First-principles data

Y6Ge2C (space group P21/c); r2SCAN; mean Bader charge (Y): 1.24 e; mean Bader charge (Ge): -2.51 e; mean Bader charge (C): -2.43 e